O interstitial near the amorphous HfO2/amorphous Al2O3 interface, distance to interface 2 = 4.4 Å, in a-HfO2, local coordination 1 Hf + 2 O at q = +2, 3 Hf at q = -2 by r²SCAN (remark: one site in one model; one charge is only metastable; the glass itself may hold the carrier; the same calculation in HSE06 missed its lab check) → transition level above valence band of amorphous HfO2 (+1/0) -0.06 eV
thermal atomic layer deposition of Mo on Mo(110) using Mo(C6H6)2 and 1,3-cyclohexadiene, doses: 10 Pa for 2 s then 100 Pa for 10 s, with 5 s purges, chd: 1,3-cyclohexadiene by a mean-field microkinetic model on r²SCAN+rVV10//rev-vdW-DF2 (worse than guessing on published processes) (remark: this model missed its lab check; the model has no sink for the precursor's carbon, so any that stays limits growth; self-limited growth, with solid MoC favoured) → net Mo growth per cycle (100 °C) 0.79 atoms/nm²
low-density amorphous structure of InGaZnO4 at 5.24 grams per cubic centimetre, O atom (neighbours Ga at 1.88 Å (which has 4 O), In at 2.10 Å (6 O), Zn at 2.22 Å (5 O), In at 2.36 Å (5 O); 2.82 Å from the defect) at an O vacancy (charge +2; the missing O was bonded to 1 In, 1 Ga and 2 Zn; nearest metals In at 2.3 Å, Zn at 2.4 Å, Zn at 2.5 Å, Ga at 2.8 Å and Zn at 3.4 Å) by r²SCAN with half a core hole (remark: such values missed their lab check; a learned potential made the glass) → shift of the onset of the O K-edge absorption (relative to the same atom without the defect) -0.92 eV, shift of the centroid of the O K-edge absorption (relative to the same atom without the defect) -0.44 eV
dissociation of adsorbed cyclo[C(O)CCH2CHCHCCHCH] into cyclo[C(O)CCHCHCHCCHCH]* and H* on Rh(100) by RPBE//rev-vdW-DF2 (remark: not checked against measurements) → reaction energy (each species adsorbed separately) 0.05 eV